Calculated properties

## dissociation step *Mo(C6H6)2 → *Mo(C6H6) + *C6H6 on H/Mo(321) with 10.8 H atoms per nm² already on the surface, supercell area of 1.67 nm²
RPBE//rev-vdW-DF2 results
remark: no saddle, and the path may rise further
energy of the highest point on the proposed path relative to the gas-phase reactant: 0.16 eV

## corundum (alumina), defect pair of a lanthanum substitutional on aluminum and a carbon substitutional on oxygen, most stable configuration of each charge state
DD-r2SCAN results
remark: not checked against measurements
minimum principal component of the elastic dipole tensor for q = 0 (positive = expansive): 30.7 eV
middle principal value of the elastic dipole tensor P_ij at q = 0 (positive = expands the crystal): 34.0 eV
highest principal component of the elastic dipole tensor, P_max (charge state 0, positive for expansion of the host): 50.5 eV

## Ge(100)-(2×1), with one H on each dimer atom, F atom (in ClFH; bonded to Cl) of reacted ClF3 (split into ClF (on H) and 2 × F (on Ge)), coverage 0.78 per nm²
PBEsol ΔSCF on r2SCAN+rVV10 geometries results
remark: not checked against measurements; other products may be lower; less sure, as electrons probably drifted into a level that the hole pulls down
core-level F 1s binding-energy shift relative to F bonded to Cl in gaseous ClF3, a mean over 3 such atoms: -6.26 eV

## Ga3AlP4 (P-43m), Mo on Al's site, an ordered alloy
DFT-r2SCAN results
remark: the spin is unsure
unpaired-electron count n_unp at a net charge of +1: 2
unpaired-electron count n_unp at a net charge of 0: 1
unpaired-electron count n_unp at a net charge of -1: 0.0
μ_Mo in the PAW sphere at defect charge state q = +1: 1.57 Bohr magnetons
μ_Mo in the PAW sphere at defect charge state q = 0: 0.80 Bohr magnetons

## wurtzite AlN (P63mc), Co on Al's site, charge 0, spin 2, about Cs symmetry, nucleus: Co with 4 N at 1.93 to 1.96 Å, part of the defect and with the most spin
r2SCAN on HSE06 geometries results
Voronoi spin population of the atom: 2.895 electrons

## WF6 adsorbed at the bare WC(0001) surface terminated by W atoms, adsorbed without dissociation, 1.14/nm²
r2SCAN+rVV10 results
remark: at best metastable, as a reacted form is lower in r2SCAN+rVV10
Q_Bader(adsorbate), net: -1.20 e
work function change upon adsorption: 0.71 eV

## 4H-SiC (P63mc), interstitial Zn, 4H polytype, neutral, 1e20 defects/cm³, 300 K, relaxation-time approximation
r2SCAN + T-matrix and Boltzmann transport results
remark: this method missed its lab check
ν at 50% cumulative κ_L: 2.4 THz
phonon mean free path at 50% cumulative thermal conductivity: 770 nm

## amorphous Ga2O3 (a-Ga2O3), O atom (neighbours Ga at 1.91 Å (which has 4 O), Ga at 1.93 Å (5 O), Ga at 2.24 Å (5 O), Ga at 2.27 Å (5 O); 1.55 Å from the defect) at an O vacancy (charge +2; the missing O was bonded to 3 Ga; nearest metals Ga at 1.7 Å, Ga at 2.0 Å, Ga at 2.8 Å, Ga at 3.3 Å and Ga at 3.3 Å), broadened by 1 eV, energy scale aligned to the experimental peak of ZnO
LAK with a full core hole on r2SCAN geometries results
remark: not checked against measurements; a learned potential made the glass; includes a lasting rearrangement of the glass
X-ray absorption cross-section σ at O K-edge peak 1 of 2: 1.44 Mb
O K-edge XAS peak cross-section (peak 2 of 2): 0.91 Mb

## bare Cu(110), one impact of a neutral 25 eV Ar atom, incident along the normal, on a line that passes 1.25 Å from Cu at the top and 1.01 Å from Cu 1.1 Å below the top, slab at 0 K, depths below the host's highest atom, negative above it
r2SCAN molecular dynamics results
remark: one trajectory, not a mean
lattice kinetic energy of the slab at time 41.4 fs: 7.86 eV
lattice kinetic energy of the slab at time 43.4 fs: 9.49 eV
lattice kinetic energy of the slab at time 65 fs: 12.82 eV
lattice kinetic energy of the slab at time 83.8 fs: 11.37 eV
lattice kinetic energy of the slab at time 117.3 fs: 8.23 eV
lattice kinetic energy of the slab at time 133.7 fs: 6.58 eV

## V_Ga near the Al2SiO5/(0001)-oriented GaN interface, interface 1 (Al2SiO5 on Ga-polar GaN(0001)), 3.5 Å into the GaN
HISS results
remark: one site in one model; a metastable level in HSE06; the same calculation in HSE06 missed its lab check
E_t − E_v (0/-1), GaN: 2.03 eV
E_t − E_v (-1/-2), GaN: 2.34 eV

## S/GaN(10-10) (single adatom, bare surface)
r2SCAN+rVV10 results
closest Ga separation at the diffusion saddle point (lowest-barrier hop): 2.24 Å
h_TS of the easiest hop (zero at the clean surface's outermost atom): 2.04 Å
Bader charge at the saddle point of the lowest-barrier hop: -0.51 e
adatom local spin magnetic moment, magnitude, by Hirshfeld analysis at the saddle of the minimum-barrier hop: 0.87 Bohr magnetons

## antipolar orthorhombic (Pbca) ZrO2 doped with 6.25 cat.% Sn, Zr30Sn2O64 SQS supercell, one configuration, matched to the polar phase's (001) plane at 0% biaxial strain, own lowest-energy orientation
r2SCAN+rVV10 results
remark: not checked against measurements
theoretical bandgap energy (counting any defect levels): 4.20 eV

## Rh2Si (Pnma), Co2Si-type structure, axes b < a < c, in tension along [010], other stresses relaxed
DFT-r2SCAN results
remark: this method missed its lab check; in r2SCAN an instability sets in before the peak
ideal strength in tension (first peak of the true stress vs. strain curve): 21.2 GPa
theoretical strength as a fraction of the modulus of elasticity E: 0.096

## surface-fluorinated monoclinic HfO2(001) bearing 7.6 bridging fluorine atoms per square nanometer, Cl atom (bonded to Si, and to Hf of the surface) of intact adsorbed SiMe3Cl, surface coverage 0.95 nm⁻²
PBEsol ΔSCF on r2SCAN+rVV10 geometries results
remark: not checked against measurements; one of several forms of this termination; the surface is metastable, as it has a lower form; at best metastable, as a reacted form is lower
Cl 2p3/2 binding energy shift relative to Cl bonded to Si in gas-phase trimethylchlorosilane: 0.25 eV

## initial complex of NbHCl4 with BH3 on the gas-phase ligand-exchange pathway to NbH2Cl3 + BH2Cl, calculated as a singlet
ωB97X-D3(BJ) results
r_B–Cl (bond formed during the reaction): 3.28 Å
Mayer bond order of the new B–Cl bond made by the reaction: 0.00

## monolayer H-WTe2 on a polar α-In2Se3-type Ga2S3 monolayer, 1×1 on 1×1 cells, the polar layer strained to fit, the polar layer's dipole away from H-WTe2, which lies on its sixfold side
rev-vdW-DF2 results
remark: not checked against measurements; rough, as the gap is nearly or fully closed
valence band offset (H-WTe2's edge minus the polar layer's): 1.609 eV
valence band edge of H-WTe2 relative to the vacuum below the polar layer: -3.759 eV
conduction band offset (H-WTe2's edge minus the polar layer's): 1.028 eV
conduction band edge of H-WTe2 relative to the vacuum below the polar layer: -2.604 eV

## aqueous peroxyacetic-acid/HF oxidation of the Ge-Si bond in Ge(OH)3-SiH3 (a SiGe cluster model), 3 more explicit waters, c(etchant) = 1 mol/L, etchant preassembled, oxidation in multiple steps
LC-ωPBE-D3(BJ)/SMD//B3LYP-D4 results
remark: this method missed its lab check
Gibbs energy of the ninth transition state relative to the separated reactants (Ge-O forms, O-O breaks and 3 H transfers, 25 °C): 74.3 kJ/mol
Gibbs free energy of the product complex relative to the separated reactants at 25 °C: -449.1 kJ mol⁻¹

## CaF2 (Fm-3m), interstitial F, net spin 1 μB at charge 0 and 0 μB at charge -1
HISS results
remark: such values missed their lab check
reorganisation energy λ for q = 0, starting at the q = -1 equilibrium geometry: 2.19 eV
S (q = 0, from the q = -1 geometry): 48
effective vibrational energy ħΩ of the charge 0 state along the 0/-1 configuration coordinate: 42 meV
reorganisation energy λ for q = -1, starting at the q = 0 equilibrium geometry: 2.87 eV
S (q = -1, from the q = 0 geometry): 69
effective vibrational energy ħΩ of the charge -1 state along the 0/-1 configuration coordinate: 39 meV

## one C atom on free-standing monolayer 1H-WS2 with a double S vacancy spanning both faces at minimum separation, at the saddle point for passage through the sheet
r2SCAN+rVV10 results
remark: bonds of the sheet break open
harmonic frequency of the adsorbate's highest mode (frozen substrate): 847 1/cm
harmonic wavenumber ν̃ of the 2nd highest guest mode (rigid membrane): 843 1/cm
3rd-highest guest vibrational wavenumber in the frozen-sheet harmonic approximation, imaginary as negative: -326 1/cm

## amorphous In-Ga-Zn oxide (In:Ga:Zn = 4:1:1), Ga atom (neighbours O at 1.82, 1.86 and 1.86 Å; H at 1.65 Å; nearest metal In at 3.14 Å; 1.65 Å from the defect) at an O vacancy holding one H (charge +1; as H on metal; the missing O was bonded to 2 In, 1 Ga and 1 Zn; nearest metals Ga at 1.9 Å, In at 2.3 Å, Zn at 2.5 Å, In at 2.7 Å and In at 3.9 Å)
HSE06 on r2SCAN geometries results
remark: such values missed their lab check; a learned potential made the glass
gallium-71 quadrupolar coupling C_Q: -12.0 MHz
EFG tensor asymmetry: 0.62

## NiAl (nickel monoaluminide) (Pm-3m), beryllium diffusing by the vacancy mechanism, substitutional on the Ni site, paired with V_Ni
DFT-r2SCAN results
remark: not checked against measurements; an upper bound; activation energies built on it missed their lab check
barrier to long-range 3D migration: 2.61 eV
E_saddle,max (solute hops) − E_min (solute–vacancy pair): 1.40 eV

## the aqueous oxidation of the Si-H bond of SiH2(NH2)-H (a cluster model of hydrogen-rich nitride or polysilazane) by H2O2, 3 further explicit waters, etchant at 1 mol/L, multistep oxidation
ωB97M-V/C-PCM//B3LYP-D4 results
remark: this method missed its lab check; no saddle was found, so a constrained structure stands in for it
Gibbs free energy of the first transition state (Si-O bond formation) relative to the separated reactants at 25 °C: 76.2 kJ mol⁻¹

## Ir (iridium) (Fm-3m), [001]-oriented step edge on the (110) face, unreconstructed monolayer-high step modeled by a (320) vicinal slab with 6.8 Å terraces, site-averaged over Ir having 11 neighbors within a radius of 3.25 Å
DFT-PBEsol results
outward relaxation perpendicular to the vicinal surface relative to the bulk-terminated position: 0.04 Å
average change from bulk in the lengths of bonds to neighboring atoms: -0.6 %
centre of gravity of the occupied d states referenced to the Fermi energy: -3.71 eV

## amorphous oxide of Ga and Zn in the atomic ratio 5:1, Ga atom (with a share of the trapped electrons; neighbours O at 1.87, 1.89 and 1.91 Å; nearest metal Ga at 2.42 Å; 1.61 Å from the defect) at an O vacancy holding one H (charge -1; as H on metal; the missing O was bonded to 2 Ga and 1 Zn; nearest metals Ga at 1.6 Å, Ga at 1.6 Å, Zn at 2.3 Å, Ga at 2.9 Å and Ga at 3.1 Å)
DFT-r2SCAN results
remark: a learned potential made the glass; metals trap two of the electrons
change in s-orbital occupation in the atomic sphere relative to the same atom in the defect-free structure: 0.08

## Rh(111) (clean surface), C atom (bonded to H, 2 C and Co; one of 3 alike) of intact adsorbed CoCp2, surface coverage 1.01 nm⁻²
RPBE ΔSCF on r2SCAN+rVV10 geometries results
remark: not checked against measurements; partly dissociated, with a bond stretched by over 18%; includes a rearrangement of the slab
C 1s BE shift from C with 4 bonded H neighbors in CH4 vapor (WF of the adsorbate-free surface added): -1.50 eV

## SiH3(NMe2) adsorbed on fluorinated anatase TiO2(001), with 4.7 terminal F per nm², adsorbed without dissociation, 0.78/nm²
r2SCAN+rVV10 results
remark: the real surface's reconstruction is left out
adsorption-induced deformation energy of the surface: 1.18 eV
energy cost of distorting the adsorbate from its free geometry to its adsorbed geometry: 2.37 eV
interaction energy between the deformed adsorbate and the deformed surface: -4.98 eV
dispersion component of the adsorption energy from the nonlocal correlation functional: -0.50 eV

## the reaction cyclo[CCHCHCHCHCH]* → CHCHCHCHCHC* on Co(0001)
r2SCAN+rVV10//rev-vdW-DF2 results
remark: not checked against measurements; its magnetic state may differ from rev-vdW-DF2's
ΔE of reaction with adsorbates at infinite separation: 0.34 eV

## amorphous La2O3 with one added Bi atom, average of the lowest-energy sites of the cells
DD-PBE0 on r2SCAN geometries results
remark: not checked against measurements; a learned potential made the glass; this method may prefer other sites
(3+/+) CTL above the VBM: 2.65 eV
(+/-) CTL above the VBM: 3.23 eV

## Ge(OH)3-OSiH3 + F⁻(aq) (Ge–O cleavage, SiGe oxide cluster model), microsolvated with 1 extra H2O, 1 mol·L⁻¹ etchant, associative (via adduct)
PBE0-D3(BJ)/SMD//B3LYP-D4 results
remark: this method missed its lab check; with so few waters the barrier may be far off
activation free energy at 25 °C (largest rise from the reactants or any earlier minimum): 50.7 kJ mol⁻¹
log10 of the pseudo-first-order Eyring rate constant per bond in s⁻¹ at 25 °C and 1 mol/L etchant: 3.9

## HfSiO4 (hafnium silicate) (I4_1/amd), tin substitutional on hafnium, net spin moment: 0 μB for charge 0, 1 μB for charge -1
DFT-r2SCAN results
remark: one charge is never the lowest (negative U); from an extrapolated curve; such barriers missed their lab check, and real ones can be far lower
classical barrier to electron trapping by the defect in charge state 0, from configuration-coordinate curves: 0.01 eV

## α-quartz GeO2 (P3121), Hf on Ge's site next to N on O's site, charge +1, spin 1, about C1 symmetry, nucleus: Hf with 4 O at 1.90 to 2.27 Å and 1 N at 2.35 Å, part of the defect, 2.35 Å from the atom with the most spin
DD-PBE0 on HSE06 geometries results
remark: the isotropic part lacks core polarization
isotropic component of the ¹⁷⁷Hf hyperfine tensor: -15.1 MHz
dipolar ¹⁷⁷Hf hyperfine coupling constant T (A∥ = a_iso + 2T): -0.40 MHz

## CoSi2 (cobalt disilicide) (Fm-3m), (211) surface, fluorite phase, 16.3 Å slab model, atomic positions optimized in a (1×1) cell, cleaved between atomic layers separated by 1.08 Å, each face exposing cobalt and silicon, for the cobalt lying 0.85 Å deeper than the outermost atom
DFT-r2SCAN results
vertical shift from the bulk lattice site (positive towards the vacuum): 0.02 Å
lateral atomic relaxation from the bulk-truncated position: 0.28 Å
Bader charge: -0.92 e
minimum Co-Si distance: 2.227 Å